First-principles data

With PBEsol ΔSCF on r²SCAN+rVV10 geometries, we obtain for a C atom (in C2H6Al; bonded to 3 H and Al; one of 2 alike) of the adsorbed product of the step O-H* + AlMe3 → O-AlMe2* + CH4 on amorphous InGaZnO4 bearing 6.9 OH groups per square nanometer (adsorbate coverage of 0.86 per nm²) (remark: its lab check passed, but had no case like this; one small patch, and a learned potential made the glass; the surface is metastable, as it has a lower form; the product may have lower forms) an EB(C 1s) (adsorbate-free surface E_vac = 0, calibrated to one experimental line) of 287.87 eV.